First-principles data

Task: estimate the r2SCAN+rVV10 result for the reaction Si-H + CH3OH → Si-OCH3 + H2 of one molecule with one Si-H bond in hydrogenated amorphous silicon nitride (SiN:H) with 20% H (modelled as Si44N62H26) (at one 1.47 Å bond picked as typical, with the attacked Si bonded to H at 1.47, N at 1.70, N at 1.73 and N at 1.78 Å, and the leaving H to 1 Si, with the molecule beside it, before it reacts) (remark: the glass is a bond-switching model).
Answer: Bader effective charge of the Si being attacked 2.99 e, Bader charge of the leaving hydrogen -0.66 e, AIM charge on the oxygen atom from the reactant molecule -1.25 e and net atomic charge of the transferred H from Bader analysis 0.65 e

Task: estimate the r2SCAN+rVV10 result for the reaction Si-F + HBr → Si-Br + HF of one molecule with one Si-F bond in 7 at.% F-doped silica glass (SiOF) modeled as Si$_{36}$F$_8$O$_{68}$ (at one 1.57 Å bond picked as typical, with the attacked Si bonded to 1 F and 3 O, and the leaving F to 1 Si, with the molecule beside it, before it reacts) (remark: the glass is a bond-switching model).
Answer: Bader effective charge of the Si being attacked 3.28 e, Bader charge of the leaving fluorine -0.84 e, AIM charge on the bromine atom from the reactant molecule -0.13 e and net atomic charge of the transferred H from Bader analysis 0.17 e

Task: estimate the r2SCAN+rVV10 result for the reaction Si-Si + H2 → Si-H + H-Si of one molecule with one Si-Si bond in Si$_{40}$C$_{44}$H$_{60}$ model of a-SiC:H at 42 at% H (at one 2.29 Å bond picked for a low transition state, with the attacked Si bonded to 2 C and 2 Si, and the leaving Si to 1 H, 2 C and 1 Si at angles of 94°, 107° and 116° to the bond, with the molecule beside it, before it reacts) (remark: the glass is a bond-switching model).
Answer: Bader effective charge of the Si being attacked 1.64 e, Bader charge of the leaving silicon 1.65 e, Bader effective charge of the attacking H atom from the molecule -0.02 e and net atomic charge of the transferred H from Bader analysis 0.01 e

Task: estimate the r2SCAN+rVV10 result for the reaction Si-O + H2O → Si-OH + H-O of one molecule with one Si-O bond in amorphous SiO$_2$ network averaging 1/6 OH group per Si atom (model stoichiometry Si$_{36}$O$_{75}$H$_6$) (unreacted molecule beside one Si–O bond (1.64 Å, chosen for a low saddle-point energy), Si under attack 4-fold coordinated by O, leaving O 2-fold by Si at 120° to the bond) (remark: the glass is a bond-switching model).
Answer: Bader effective charge of the Si being attacked 3.26 e, Bader charge of the leaving oxygen -1.63 e, AIM charge on the oxygen atom from the reactant molecule -1.27 e and net atomic charge of the transferred H from Bader analysis 0.63 e

Task: estimate the r2SCAN+rVV10 result for the reaction Si-O + H2O → Si-OH + H-O of one molecule with one Si-O bond in normal-density SiO$_2$ continuous random network generated by bond switching (prior to gas exposure, at one typical 1.6 Å bond between the Si to be attacked (bound to 4 O) and the leaving O (bound to 2 Si, bond angle 156°)) (remark: the glass is a bond-switching model).
Answer: Bader effective charge of the Si being attacked 3.27 e and Bader charge of the leaving oxygen -1.63 e

Task: estimate the r2SCAN+rVV10 result for the reaction Si-C + H2O → Si-OH + H-C of one molecule with one Si-C bond in amorphous silicon oxycarbide with 9% C and no H (modelled as Si42C10O64) (at one 1.89 Å bond picked as typical, with the attacked Si bonded to 2 O and 2 C, and the leaving C to 4 Si at angles of 84°, 103° and 112° to the bond, before the molecule comes) (remark: the glass is a bond-switching model).
Answer: Bader effective charge of the Si being attacked 3.01 e and Bader charge of the leaving carbon -2.68 e

Q: What does r2SCAN+rVV10 give for the reaction Si-O + HCl → Si-Cl + H-O of one molecule with one Si-O bond in porous carbon-doped oxide (SiCOH) with a methyl-to-silicon ratio of 2:3 (Si$_{27}$C$_{18}$O$_{45}$H$_{54}$ supercell) (initial state with the molecule beside one typical 1.62 Å bond, which joins the target Si (neighbors: 3 O, 1 C) to the leaving O (neighbors: 2 Si, bond angle 141°)) (remark: the glass is a bond-switching model)?
A: The Bader effective charge of the Si being attacked is 3.15 e, the Bader charge of the leaving oxygen is -1.63 e, the AIM charge on the chlorine atom from the reactant molecule is -0.39 e and the net atomic charge of the transferred H from Bader analysis is 0.37 e.

Task: estimate the r2SCAN+rVV10 result for the reaction Si-O + H2O → Si-OH + H-O of one molecule with one Si-O bond in Si$_2$N$_2$O in the amorphous state (at one 1.67 Å bond picked for a low product, with the attacked Si bonded to 2 O and 2 N, and the leaving O to 2 Si at an angle of 89° to the bond, at the transition state) (remark: a learned potential made the glass; the highest of 2 saddles).
Answer: Bader effective charge of the Si being attacked 3.17 e, Bader charge of the leaving oxygen -1.59 e, AIM charge on the oxygen atom from the reactant molecule -1.40 e and net atomic charge of the transferred H from Bader analysis 0.67 e

Task: estimate the r2SCAN+rVV10 result for the reaction Si-H + HBr → Si-Br + H2 of one molecule with one Si-H bond in a-SiCN:H (39 at.% H, Si$_{36}$N$_{22}$C$_{28}$H$_{54}$) (at one 1.5 Å bond picked for a low transition state, with the attacked Si bonded to 1 H, 1 N and 2 C, and the leaving H to 1 Si, at the transition state) (remark: the glass is a bond-switching model; the highest of 2 saddles).
Answer: Bader effective charge of the Si being attacked 2.80 e, Bader charge of the leaving hydrogen -0.17 e, AIM charge on the bromine atom from the reactant molecule -0.74 e and net atomic charge of the transferred H from Bader analysis 0.13 e

Q: What does r2SCAN+rVV10 give for the reaction Si-N + H2O → Si-OH + H-N of one molecule with one Si-N bond in amorphous SiOCN with 11 at.% H (Si$_{40}$O$_{40}$N$_{18}$C$_{10}$H$_{14}$ model) (at one 1.76 Å bond picked as typical, with the attacked Si bonded to 2 O and 2 N, and the leaving N to 3 Si at angles of 119° and 124° to the bond, with the molecule beside it, before it reacts) (remark: the glass is a bond-switching model)?
A: The Bader effective charge of the Si being attacked is 3.19 e, the Bader charge of the leaving nitrogen is -2.31 e, the AIM charge on the oxygen atom from the reactant molecule is -1.25 e and the net atomic charge of the transferred H from Bader analysis is 0.63 e.

Q: What does r2SCAN+rVV10 give for the reaction Si-Si + NH3 → Si-NH2 + H-Si of one molecule with one Si-Si bond in amorphous SiO_x network with stoichiometry x = 1.5 (represented by Si$_{44}$O$_{66}$) (at one 2.36 Å bond picked for a low product, with the attacked Si bonded to 2 O and 2 Si, and the leaving Si to 2 O and 2 Si at angles of 97°, 115° and 117° to the bond, in the product) (remark: the glass is a bond-switching model)?
A: The Bader effective charge of the Si being attacked is 2.40 e, the Bader charge of the leaving silicon is 2.04 e, the AIM charge on the nitrogen atom from the reactant molecule is -1.64 e and the net atomic charge of the transferred H from Bader analysis is -0.68 e.

Task: estimate the r2SCAN+rVV10 result for the reaction Si-Si + HF → Si-F + H-Si of one molecule with one Si-Si bond in silicon-rich hydrogenated amorphous silicon nitride (SiN:H) with 13% H (modelled as Si52N56H16) (at one 2.34 Å bond picked as typical, with the attacked Si bonded to 3 N and 1 Si, and the leaving Si to 3 N and 1 Si at angles of 94°, 101° and 129° to the bond, in the product) (remark: the glass is a bond-switching model; other bonds change too).
Answer: Bader effective charge of the Si being attacked 3.09 e, Bader charge of the leaving silicon 3.02 e, AIM charge on the fluorine atom from the reactant molecule -0.92 e and net atomic charge of the transferred H from Bader analysis -0.73 e

Q: What does r2SCAN+rVV10 give for the reaction Si-N + NH3 → Si-NH2 + H-N of one molecule with one Si-N bond in hydrogenated amorphous silicon carbonitride (SiCN:H) with 21% H (modelled as Si46N32C26H28) (at one 1.84 Å bond picked for a low transition state, with the attacked Si bonded to 1 N and 3 C, and the leaving N to 3 Si at angles of 84° and 132° to the bond, before the molecule comes) (remark: the glass is a bond-switching model)?
A: The Bader effective charge of the Si being attacked is 2.76 e and the Bader charge of the leaving nitrogen is -2.22 e.

Task: estimate the r2SCAN+rVV10 result for the reaction Si-N + H2S → Si-SH + H-N of one molecule with one Si-N bond in Si$_3$N$_4$ in the amorphous state (prior to gas exposure, at one typical 1.65 Å bond between the Si to be attacked (bound to 4 N) and the leaving N (bound to 2 Si, bond angle 129°)) (remark: a learned potential made the glass).
Answer: Bader effective charge of the Si being attacked 3.11 e and Bader charge of the leaving nitrogen -2.23 e

Task: estimate the r2SCAN+rVV10 result for the reaction Si-O + H2O → Si-OH + H-O of one molecule with one Si-O bond in boron-doped amorphous silica (4 B per 15 Si, Si$_{30}$B$_8$O$_{72}$ supercell) (at one 1.63 Å bond picked for a low transition state and for a low product, with the attacked Si bonded to 4 O, and the leaving O to 1 B and 1 Si at an angle of 137° to the bond, at the transition state) (remark: the glass is a bond-switching model).
Answer: Bader effective charge of the Si being attacked 3.26 e, Bader charge of the leaving oxygen -1.55 e, AIM charge on the oxygen atom from the reactant molecule -1.41 e and net atomic charge of the transferred H from Bader analysis 0.66 e

Q: What does r2SCAN+rVV10 give for the reaction Si-O + HF → Si-F + H-O of one molecule with one Si-O bond in CH$_2$-bridged OSG (SiCOH) with CH$_2$ at 25% of the bridging sites (modeled as Si$_{32}$C$_{16}$O$_{48}$H$_{32}$) (transition state for attack on a representative 1.63 Å Si–O bond, attacked Si coordinated by 4 O, leaving O by 2 Si at 144° to that bond) (remark: the glass is a bond-switching model; the highest of 2 saddles)?
A: The Bader effective charge of the Si being attacked is 3.28 e, the Bader charge of the leaving oxygen is -1.48 e, the AIM charge on the fluorine atom from the reactant molecule is -0.86 e and the net atomic charge of the transferred H from Bader analysis is 0.66 e.